First-principles data

Crystal  Space group  System  Functional  Mean atomic volume [Å3/atom]
Ni4SeTe3  P-3m1, No. 164  P-3m1 configuration, 50% heteroatomic pairs  MACE-MPA-0 (machine-learned potential)  18.0
melilite-type Ba2MgGe2O7  -  -  DFT-r2SCAN  16.3
Ta2TiCN2  Pm, No. 6  -  DFT-PBEsol  11.1
KCaZrTaO6  F-43m, No. 216  pressure: 8 GPa  SevenNet-l3i5 (machine-learned potential)  13.2